Within WC, diamond-cubic Ge(111) surface (space group Fd-3m) (H-terminated 16.4 Å slab) (remark: doubtful: it includes the strain energy of another functional's geometry) is found to have an excess energy per unit surface area vs. the bulk and free H₂ molecules of 0.338 J/m^2.

Within DFT-PBEsol, 2H-SiC(10-10) surface (space group P6₃mc) (H-terminated 5.3 Å slab) is found to have an excess energy per unit surface area vs. the bulk and free H₂ molecules of 0.009 J/m^2.

zinc blende Si₀.₅Ge₀.₅(110) surface (H-terminated 11.9 Å slab) was studied in DFT (LDA) (remark: doubtful: it includes the strain energy of another functional's geometry), where its excess energy per unit surface area vs. the bulk and free H₂ molecules equals 0.201 J/m^2.

Within DFT (LDA), diamond cubic Si(001) surface (space group Fd-3m) (H-terminated 12.3 Å slab) is found to have an excess energy per unit surface area vs. the bulk and free H₂ molecules of 0.354 J/m^2.